Simulation summary

| crystal | symmetry | case | method | remark | ionization energy [eV] |
|---|---|---|---|---|---|
| Pb5S2SeTe2 | Imm2 | (010) surface, 12.4 Å film | revTPSS | - | 4.50 |
| KAuBr$_3$ | - | (100) slab, film thickness ~11 Å, plane indexed on the ordered lattice, I replacing the outermost Br atoms | optB88-vdW | - | 5.45 |
| SrGeN$_2$(001) surface | P2$_1$/c | thickness t = 13.1 Å | r2SCAN+SOC | - | 3.33 |
| BaPtGe(001) surface | P2$_1$3 | thickness t = 6.7 Å | GGA-PBEsol | - | 3.03 |
| CaYAgS3 | P21/m | (100) surface, 21.9 Å film | r²SCAN | - | 5.60 |
| Ta$_3$O$_7$F(010) surface | Cmmm | thickness t = 5.3 Å | EV93 | - | 5.41 |
| InGaSe$_3$ | P2$_1$/m | nanosheet, 3-layer | GAM | doubtful | 5.46 |
| Cd$_4$ZnS$_4$Se(010) surface | Imm2 | thickness t = 4.1 Å | GGA-PBEsol | - | 5.78 |
| Zr$_2$TiGeO$_8$(100) surface | Imm2 | thickness t = 9.9 Å | HISS | - | 8.54 |
| YGe$_2$NbO$_6$(010) surface | Amm2 | thickness t = 9.3 Å | r²SCAN | - | 6.50 |
| LaNiBi(110) surface | F-43m | thickness t = 4.7 Å | GGA-PBEsol | - | 3.28 |
| InAl$_2$P$_3$(010) surface | Cc | thickness t = 5.9 Å | GGA-PBEsol | - | 5.49 |
| CaPb$_2$Br$_6$ | - | Se substitutional on Br ($\mathrm{Se_{Br}}$) (next to 3 Pb) in a sheet, substitution level 1/18 | HISS | - | 7.59 |
| uranyl metaborate | - | Be substitutional on B ($\mathrm{Be_{B}}$) in a sheet, substitution level 1/6 | GGA-PBEsol | - | 7.92 |
| NaC | Immm | (010) surface, 10.8 Å film | HLE17 | - | 6.35 |
| ReSTe | P-1 | nanosheet, number of layers: 1 | HSE06+D3 | - | 5.50 |
| KNO2 | P21/c | (001) surface, 10.1 Å film | HSE | - | 6.14 |
| CaMgO2 | - | (010) film, about 9 Å thick | HSE | - | 5.26 |
| scandium orthotantalate | P2/m | nanosheet, 3-layer | LDA | - | 8.33 |
| RbNaS(100) surface | P4/nmm | thickness t = 11.6 Å | sX-LDA | - | 4.18 |
| InMnGaF6 | P312 | (11-20) surface, 5.4 Å film | r2SCAN+rVV10 | - | 5.83 |
| LiO | P-6m2 | (11-20) surface, 7.8 Å film | r2SCAN+D4 | - | 4.09 |
| Cd$_2$ZnSeTe$_2$(010) surface | Cmc2$_1$ | thickness t = 11.4 Å | sX-LDA | - | 6.00 |
| MgCd$_4$S$_3$Te$_2$(100) surface | I-4m2 | thickness t = 6.5 Å | HSE12s | - | 5.76 |